## tetragonal Pt₈Cu (I4/mmm)
GFN1-xTB (tight binding) results
cell volume per atom: 16.9 Å^3/atom

## monoclinic gallium phosphate (C2/m)
DFT (r2SCAN) results
formation energy per atom: -2.00 eV per atom
lab value: GaPO4 (trigonal, P3121): formation enthalpy -1413 kJ/mol

## trigonal TlNiGaF₆ (P312)
hybrid DFT (HSE06) results
remark: doubtful: it includes the strain energy of another functional's geometry
formation energy per atom: -2.51 eV per atom

## trigonal ReSn₃S₂Se₆ (P3m1)
hybrid DFT (HSE06) results
calculated band-gap energy: 0.00 eV

## trigonal Zr₃Si₅C₈ (P3m1)
AK13 results
effective mass of electrons: 0.35 m₀

## rhombohedral EuNi₄Sb₂ (R-3m)
DFT-PBEsol results
formation energy per atom: -0.42 eV per atom

## rhombohedral Pt₄Ni₃ (R3), NSP calculation
rVV10 results
density of states N(E) averaged over approximately E_F ± 0.4 eV: 1.993 states/eV per atom
relative energy E_rel (FM-initialized state taken as zero): 54.17 meV per Ni atom

## cubic La₂AgPb (Fm-3m)
SG4 results
formation energy per atom: -0.44 eV per atom

## SmSb2O4Cl (P4/mmm)
DFT-PBEsol results
total magnetic moment per atom: 0.62 μ_B/atom

## orthorhombic SbNO₂F₆ (Cmmm)
DFT (r2SCAN) results
remark: doubtful
effective mass of electrons: 7.16 m₀

## orthorhombic Mg₅BeNiS₈ (Immm)
PBE0 results
calculated band-gap energy: 1.82 eV

## MgPd4Ag4 (I4/mmm), +3% biaxial strain in the (110) plane
DFT-PBEsol results
density of states N(E) averaged over approximately E_F ± 0.2 eV: 0.348 states/eV per atom
energy relative to the unstrained structure: 8.654 meV/atom
mean in-plane normal stress in the tension-positive convention: 2.722 GPa

## orthorhombic Rb₄CsI₅ (Immm)
DFT-PBEsol results
cell volume per atom: 50.1 Å^3/atom

## orthorhombic SnGePb₈ (Imm2)
hybrid DFT (HSE06) results
calculated band-gap energy: 0.00 eV

## trigonal V₃Se₄Te₂ (P3m1), in the ferromagnetic phase
GAM results
remark: doubtful: it includes the strain energy of another functional's geometry
formation energy per atom: -0.17 eV per atom

## LiCrTe2 (P-3m1)
PET-OMat-S (machine-learned potential) results
lowest zone-center optical phonon frequency (negative if imaginary): 115.1 1/cm

## ZnTiF6 (Fm-3m)
AM05 results
G_H: 35.80 GPa
Young's modulus (Voigt–Reuss–Hill average): 94.98 GPa
elastic stiffness coefficient c11: 184.3 GPa
elastic stiffness coefficient c12: 44.63 GPa
elastic stiffness coefficient c44: 22.09 GPa

## monoclinic Ti₂Ta₂Ru₂Co₃Ni₃ (Cm)
DFT-PBEsol results
calculated band-gap energy: 0.00 eV

## tetragonal Ca₅Ga₄Pb (P4/mmm)
DFT (LDA) results
density of states N(E) averaged over approximately E_F ± 0.2 eV: 0.405 states/eV per atom

## Pd2Pt4Ge3 (Amm2), -1% uniaxial strain along [010]
DFT-PBEsol results
density of states N(E) averaged over approximately E_F ± 0.2 eV: 0.225 states/eV per atom
energy relative to the unstrained structure: 0.429 meV/atom
axial stress under uniaxial loading (tensile positive): -1.007 GPa

## monoclinic Y₄AsN₂Se (P2/m)
DFT (r2SCAN) results
average N-site bond length (6 nearest neighbors): 2.521 Å

## SrMoWS6 (C2/m)
hybrid DFT (HSE06) results
relative energy vs. C2 ordering: 2.322 meV/atom

## monoclinic Cu₂Co₂Al₇ (C2/m)
EAM (force field) results
remark: doubtful: it relaxed to a cell whose proportions differ from the given one's by over 8%
G_H: 20.63 GPa
Young's modulus (Voigt–Reuss–Hill average): 57.03 GPa
VRH Poisson's ratio: 0.383
polycrystalline longitudinal elastic wave velocity v_l: 5.010 km s⁻¹
v_t (polycrystal): 2.186 km s⁻¹
Debye temperature derived from elastic moduli: 296.9 K

## tetragonal YFeCd₅ (P4/mmm), biaxially strained by +0.8% in the (110) plane
DFT-PBEsol results
remark: not the ground state
cell parameter a: 4.627 Å
c: 7.064 Å
density ρ: 7.761 g/cc
⟨d_NN⟩: 2.835 Å
smallest first-neighbour distance of cadmium: 2.717 Å
distance from cadmium to the furthest atom in its first coordination sphere: 3.298 Å

## Cu3Ti-type Cu₃Sn, shear strain of +3.6% between the [100] and [010] directions
SevenNet-0 (machine-learned potential) results
energy relative to the unstrained structure: 1.470 meV/atom
τ_shear: 0.901 GPa

## monoclinic As₄Se₂S₃ (C2/c)
r2SCAN+D3(BJ) results
E_onset (α = 10 μm⁻¹): 1.764 eV
reflectance (589 nm): 35.01 %
index of refraction at 589 nm: 3.663
index of refraction at 193 nm: 1.937
extinction coefficient k at 193 nm: 1.772

## Cd5Zn2Se3Te4 (R3m)
DFT (r2SCAN) results
effective mass of electrons: 0.10 m₀

## orthorhombic BaGa₂B₂O₇ (Cmcm), biaxially strained by -1.5% in the (001) plane
hybrid DFT (HSE06) results
distance from barium to the furthest atom in its first coordination sphere: 2.713 Å
strain along the (001) plane normal: 1.091 %

## orthorhombic MgNiGaO₄ (Imma), biaxially strained by -0.5% in the (100) plane
DFT-PBEsol results
density of states N(E) averaged over approximately E_F ± 0.4 eV: 0.240 states/eV per atom
spin polarisation in the vicinity of the Fermi level: 59.73 %
highest spin moment of any atom: 0.725 μB
energy relative to the unstrained structure: 0.607 meV/atom
mean in-plane normal stress in the tension-positive convention: -1.731 GPa

## wurtzite-derived zinc silicon nitride, shear strain of +4.5% between the [001] and [100] directions
CHGNet 0.3.0 (machine-learned potential) results
energy relative to the unstrained structure: 4.240 meV/atom
τ_shear: 2.818 GPa

## stannite CuMn₂InSe₄, +1% strain along [110], no Poisson relaxation
r2SCAN+rVV10 results
total magnetic moment per atom: 0.00 μ_B/atom

## C18H12N2S2 (C2)
DFT (LDA) results
remark: doubtful: it includes the strain energy of another functional's geometry
formation energy per atom: 0.03 eV per atom